Computed values

| crystal | symmetry | system | functional | remark | result |
|---|---|---|---|---|---|
| Al2B4FeMn3 | Cm | - | SevenNet-l3i5 (machine-learned potential) | - | formation energy -0.49 eV per atom |
| C5Ta2Zr4(110) surface | C2/m | thickness t = 9.3 Å | MACE-MPA-0 (machine-learned potential) | - | surface energy 2.52 J/m² |
| CuSnZr | P-6m2 | substitutional arsenic impurity at the tin site, sublattice concentration 1/12 | r2SCAN+SOC | - | density of states within about 0.4 eV of the Fermi level 0.423 states/eV per atom |
| Al4Cu4Mo3 | Cm | substitutional cobalt impurity at the copper site (site 4 of 4), sublattice concentration 1/12 | PET-OMat-S (machine-learned potential) | - | substitution energy -0.28 eV |
| AgCoHf4(110) surface | P4/mmm | thickness t = 8.9 Å | DFT-LDA | - | work function 3.63 eV |
| Br2I2In2Sn | C2/m | - | DFT (PBEsol) | - | bulk modulus 18 GPa |
| Zn7S2Te5 | R3m | - | HSE06 hybrid DFT | - | calculated widest gap near the Fermi level 1.272 eV; calculated gap between filled and empty levels 1.272 eV |
| Mg3Zn4Se7 | R3m | Al substituting for Zn (site 3 of 4), 8.33% Al | r2SCAN meta-GGA | doubtful | calculated widest gap near the Fermi level 1.851 eV |